Calculated properties

We ran DD-PBE0 on HSE06 geometries on Ge on Zr's site next to Sr on Zr's site in monoclinic ZrO2 (P21/c) (charge -1, spin 1/2, about C1 symmetry, nucleus: Zr with 7 O at 2.00 to 2.36 Å, 2.15 Å from the atom with the most spin) (remark: this charge is never the stable one) and found that its ⁹¹Zr quadrupole coupling constant C_Q is -43.6 MHz and its atomic spin population (Voronoi partitioning) is -0.016 electrons.
We ran DD-PBE0 on HSE06 geometries on Rh on Hf's site in HfZrO4 (Pc) (polar orthorhombic phase, Hf and Zr in alternate (001) planes, charge 0, spin 1/2, about C1 symmetry, nucleus: Zr with 7 O at 2.08 to 2.30 Å, 3.65 Å from the atom with the most spin) (remark: not checked against measurements) and found that its ⁹¹Zr quadrupole coupling constant C_Q is 26.4 MHz.
When a pair made of a Zr atom occupying an Al lattice site and a Si atom occupying an Al lattice site in w-AlN (charge 0, spin 1, about C1 symmetry, nucleus: Zr with 5 N at 2.12 to 2.67 Å, part of the defect and with the most spin) is calculated with PBEsol on HSE06 geometries (remark: not checked against measurements), the ⁹¹Zr quadrupole coupling constant C_Q is 15.0 MHz.
We ran PBEsol on HSE06 geometries on a pair made of a Zr atom occupying a Hf lattice site and a W atom occupying a Hf lattice site in monoclinic HfO2 (P2_1/c) (charge 0, spin 1, about C1 symmetry, nucleus: Zr with 7 O at 2.04 to 2.27 Å, part of the defect, 3.91 Å from the atom with the most spin) (remark: not checked against measurements) and found that its ⁹¹Zr quadrupole coupling constant C_Q is -26.0 MHz.